Simulation summary

Formula	Theory	Remark	ΔEr (each adsorbed species calculated separately) [eV]
reaction Al(CH3CH(CH2)CH3)Cl2* → Al(CH3CH(CH2)CH3)Cl* + Cl* on Al/Cu-terminated η2-CuAl(001) (axes b < c < a)	rev-vdW-DF2	this method puts whole depositions too far uphill	0.25
bond-breaking step that turns adsorbed CH₃CNCH₃ into adsorbed CH₃CNCH₂ plus hydrogen adatom on Co/Si-terminated CoSi₂(110)	optB88-vdW//rev-vdW-DF2	not checked against measurements	0.48
the reaction CH3CH2CH3* → CH3CH2CH2* + H* on Ir(100)	optB88-vdW//rev-vdW-DF2	not checked against measurements	-0.27
the reaction CH2NH* → CH2* + NH* on Al/Cu-terminated θ-CuAl2(101)	RPBE//rev-vdW-DF2	not checked against measurements	-0.33